PBEsol predicts that Cd3PbSe4 in Pm-3m has a lowest zone-center optical phonon frequency (negative if imaginary) of 37.16 cm-1.
r2SCAN gives Bi2 Ru1 in C2/m, No. 12 a lowest zone-center optical phonon frequency (negative if imaginary) of 57.77 cm-1.
PET-OMat-S (machine-learned potential) gives Ir2 Sc4 Zn1 in R3̄m, No. 166 a lowest zone-center optical phonon frequency (negative if imaginary) of 75.52 cm-1.
optPBE-vdW predicts that Al1 In5 P3 Sb3 in P3m1, No. 156 has a lowest zone-center optical phonon frequency (negative if imaginary) of 25.20 cm-1.
PET-OMat-S (machine-learned potential) predicts that Ag1 Cd1 Cu1 Se2 Si1 Te2 in C2, No. 5 has a lowest zone-center optical phonon frequency (negative if imaginary) of 31.54 cm-1.
PET-OMat-S (machine-learned potential) gives TiRu2RhAl2 in P4mm a lowest zone-center optical phonon frequency (negative if imaginary) of 113.3 cm-1.
PBEsol predicts that Au6In2Ag in C2/m has a lowest zone-center optical phonon frequency (negative if imaginary) of -27.12 cm-1.
PET-MAD-S 1.6 (machine-learned potential) predicts that Al1 In1 N5 Sc3 in R3m, No. 160 has a lowest zone-center optical phonon frequency (negative if imaginary) of 108.6 cm-1.
SevenNet-l3i5 (machine-learned potential) gives Ba1 S2 Y2 in I4/mmm, No. 139 (remark: doubtful: it relaxed to a cell whose proportions differ from the given one's by over 8%) a lowest zone-center optical phonon frequency (negative if imaginary) of 52.58 cm-1.
PET-OMat-S (machine-learned potential) predicts that La3 Ru1 Sn1 in Pm3̄m, No. 221 has a lowest zone-center optical phonon frequency (negative if imaginary) of -68.96 cm-1.
r²SCAN+D3(BJ) predicts that C₈H₁₈N₂O₄ in C2/m, No. 12 (pressurized to 6 GPa) has a lowest zone-center optical phonon frequency (negative if imaginary) of -98.50 cm-1.
PET-OMat-S (machine-learned potential) predicts that Ge3 Mo2 in C2/m, No. 12 has a lowest zone-center optical phonon frequency (negative if imaginary) of 86.50 cm-1.
PBEsol predicts that La1 Lu1 O3 in P3m1, No. 156 has a lowest zone-center optical phonon frequency (negative if imaginary) of 99.62 cm-1, an average electronic part of the relative permittivity of 4.779, a static refractive index n(0) averaged over directions of 2.186 and a linear birefringence (e-ray index minus o-ray index) of -0.034.
SevenNet-l3i5+D3(BJ) (machine-learned potential) gives Al4 C1 Cl6 O1 in R3m, No. 160 a lowest zone-center optical phonon frequency (negative if imaginary) of -113.4 cm-1.
MACE-MPA-0 (machine-learned potential) predicts that Ca3HfZrO7 in I4mm has a lowest zone-center optical phonon frequency (negative if imaginary) of -149.1 cm-1.
PET-OMat-S (machine-learned potential) gives Cu4 P2 Sc1 in P4₂/mnm, No. 136 a lowest zone-center optical phonon frequency (negative if imaginary) of 90.54 cm-1.
PBEsol gives Al1 In1 N4 Sc2 in P2/m, No. 10 a lowest zone-center optical phonon frequency (negative if imaginary) of 147.7 cm-1, an average electronic part of the relative permittivity of 8.498 and a static refractive index n(0) averaged over directions of 2.915.
rigid-ion Morse (force field) gives Ge1 Mg2 O4 in I4̄2d, No. 122 a lowest zone-center optical phonon frequency (negative if imaginary) of 116.6 cm-1.
PBEsol predicts that Si1 V6 W1 in Pm3̄, No. 200 has a lowest zone-center optical phonon frequency (negative if imaginary) of 141.1 cm-1.
PBEsol predicts that Al1 Ge3 Ni4 Y2 in P4̄m2, No. 115 has a lowest zone-center optical phonon frequency (negative if imaginary) of 84.94 cm-1.
SevenNet-l3i5 (machine-learned potential) predicts that Y2OsPt3Si4 in P-4m2 has a lowest zone-center optical phonon frequency (negative if imaginary) of 55.74 cm-1.
rVV10 predicts that urea phase I (CH₄N₂O) (pressurized to 6 GPa) has a lowest zone-center optical phonon frequency (negative if imaginary) of -59.81 cm-1.
PET-OMat-S (machine-learned potential) gives Ga2Al5As7 in R3m a lowest zone-center optical phonon frequency (negative if imaginary) of 37.15 cm-1.
PBEsol gives Al3NbO7 in Pnma a lowest zone-center optical phonon frequency (negative if imaginary) of -49.39 cm-1, an average electronic part of the relative permittivity of 3.772 and a static refractive index n(0) averaged over directions of 1.942.
MACE-MPA-0 (machine-learned potential) gives NaCuBi2O2Se2 in P-4m2 a lowest zone-center optical phonon frequency (negative if imaginary) of -49.49 cm-1.
MACE-MPA-0+D3(BJ) (machine-learned potential) predicts that CBrAs in R3m has a lowest zone-center optical phonon frequency (negative if imaginary) of 33.40 cm-1.
PET-MAD-S 1.6 (machine-learned potential) predicts that Bi2 Ca1 Cu2 Na2 in R3̄m, No. 166 has a lowest zone-center optical phonon frequency (negative if imaginary) of 45.03 cm-1.
PBEsol predicts that Co2 Sn1 Ti1 in P4/mmm, No. 123 (+0.5% (001) biaxial strain) has a lowest zone-center optical phonon frequency (negative if imaginary) of 136.6 cm-1.
MACE-MPA-0 (machine-learned potential) predicts that Ag1 As1 Cu2 Se4 in P4̄2m, No. 111 has a lowest zone-center optical phonon frequency (negative if imaginary) of 34.94 cm-1.
PBEsol gives Pb3 Y1 in Pm3̄m, No. 221 a lowest zone-center optical phonon frequency (negative if imaginary) of 67.81 cm-1.
PET-MAD-S 1.6 (machine-learned potential) gives Ag3 Ga1 Sr4 in Pmm2, No. 25 a lowest zone-center optical phonon frequency (negative if imaginary) of 45.57 cm-1.
PBEsol gives Li2 Nb1 S4 V1 in P6̄m2, No. 187 a lowest zone-center optical phonon frequency (negative if imaginary) of 66.04 cm-1.